amorphous InGaZnO4 with a low mass density of 4.75 g cm⁻³, O atom (bonded to 2 In, 1 Ga and 1 Zn at 1.91 to 2.39 Å), pristine, quenched model 5; r2SCAN with semicore states (remark: such values missed their lab check; a learned potential made the glass); NQCC C_Q for ¹⁷O: -2.83 MHz